Simulation summary

CsNaBe2O3 [Cm]
functional: r2SCAN+rVV10
total magnetic moment per atom: 0.00 μB/atom

orthorhombic Li₂NiCoO₄ [Imma]
functional: r2SCAN
formation energy from the elements: -1.65 eV per atom

anti-Ruddlesden-Popper Ca₄P₂O
functional: r2SCAN+rVV10
D_calc: 2.64 g/cm³
E_compound − E_competing phases: -42 meV atom⁻¹
cohesive energy Ec: 4.62 eV per atom

orthorhombic HfZr₅Rh₃ [Fmmm]
functional: r2SCAN
formation energy from the elements: -0.58 eV per atom

CaCu2GeSe4 [I-42m]
functional: PBE
average volume per atom: 24.8 Å³ per atom

orthorhombic LiSrN₂ [Pnma]
functional: r2SCAN
formation energy from the elements: -0.45 eV per atom

orthorhombic Cu₂ZnGeTe₄ [Pmn2₁]
functional: r2SCAN
D_calc: 5.92 g/cm³
E_compound − E_competing phases: 16 meV atom⁻¹
cohesive energy Ec: 3.00 eV per atom
experiment: Cu2ZnGeTe4 (stannite, I-42m): density 6.067 g/cm³ (300 K, X-ray)

cubic NaTl₂MoF₆ [Fm3̄m]
functional: PBE
total magnetic moment per atom: 0.00 μB/atom

Bi₂Ru₂O₇ pyrochlore
functional: r2SCAN
formation energy from the elements: -1.23 eV per atom

ScNiC [P42/mmc]
functional: r2SCAN
formation energy from the elements: -0.46 eV per atom

K2NiCl6 [Fm-3m]
functional: r2SCAN with spin-orbit coupling
valley splitting Δv of the valence band edge at the r²SCAN level: 0.000 meV

U3Fe4Ge4 [Immm]
functional: r2SCAN
remark: the crystal is unstable
energy liberated by reaction with solid H2O: 3.58 eV per molecule